First-principles data

| Compound | Space group | Case | measured | Theory | Remark | Result |
|---|---|---|---|---|---|---|
| AlCu$_{2}$InS$_{4}$ | No. 82 | lead atom occupying a copper lattice site (PbCu) (site 1 of 2), 1 out of 8 | - | PBE | - | unit cell dimension a 5.537 angstrom; unit-cell edge length c 11.18 angstrom; average distance from the dopant site to its 4 nearest neighbors 2.793 angstrom; atomic volume change ΔΩ/Ω$_{0}$ 5.474 % |
| NaLiNb2O6 | R3 | - | - | PBEsol | doubtful: it includes the strain energy of another functional's geometry | ΔE$_{f}$ -2.59 eV per atom |
| Mo₃ReS₄Te₄ | Pm | neutral S interstitial, 24-atom cell | - | PBE+D3(BJ) | - | N(E) within ~0.4 eV of E$_{F}$ 0.219 states/eV per atom |
| Cs2AgBiF6 | Fm-3m | Pb substituting for Ag, 1 in 4 | - | LAK | doubtful | net μ$_{spin}$ per cell 0.499 μB; highest spin moment of any atom 0.078 μB |
| GaSb (gallium antimonide) | - | (110)-oriented surface, 4.4 Å thick | - | PBE | - | mean nearest-neighbor separation 2.647 angstrom; slab thickness between the outermost nuclei 2.789 angstrom; shortest interatomic distance 2.647 angstrom |
| Hf$_{2}$KLaO$_{6}$ (100) | No. 121 | 5.7 Å thick | - | r2SCAN+D3(BJ) | - | surface formation energy 1.34 J m-2 |
| FPPb$_{2}$ | No. 166 | sulfur atom occupying a phosphorus lattice site (SP), dopant: S, 12.5% | - | PBE | doubtful | N(E) within ~0.4 eV of E$_{F}$ 0.144 states/eV per atom |
| Ge$_{2}$N$_{2}$O (010) | No. 36 | 11.6 Å thick | - | PBE0@PBE | - | E$_{vac}$ − E$_{CBM}$ 4.08 eV |
| zinc-blende cadmium selenide (110) | No. 216 | 8.6 Å thick | - | SevenNet-0 (machine-learned potential) | - | surface formation energy 0.26 J m-2 |
| TiO$_{2}$ (titania) | No. 62 | (001)-oriented surface, 9.0 Å thick | bulk TiO2 (phase not stated): band gap = 2.9 eV | PBE | - | calculated band gap 2.62 eV |
| Be2YN2Br | P-6m2 | - | - | PBE | doubtful | N(E) within ~0.4 eV of E$_{F}$ 0.282 states/eV per atom |
| WN | P3m1 | neutral N vacancy, under +1% of biaxial strain in the (0001) plane, 36-atom cell | - | PBEsol | - | N(E) within ~0.4 eV of E$_{F}$ 0.462 states/eV per atom |
| RhTi (11$\bar{2}$0) | No. 187 | 8.6 Å thick | - | PBEsol | - | surface formation energy 1.96 J m-2 |
| Ti2PdZn | P4/mmm | under +2% of biaxial strain in the (001) plane | - | PBEsol | - | N(E) within ~0.4 eV of E$_{F}$ 1.137 states/eV per atom |
| Se$_{4}$SnZr | - | neutral selenium-on-tin antisite (SeSn) in a sheet, 36-atom simulation cell | - | PBE | doubtful | vacuum work function 5.81 eV |
| chalcopyrite-type ZGP (110) | - | 7.7 Å thick | - | PBE0@PBE | - | IP 6.10 eV |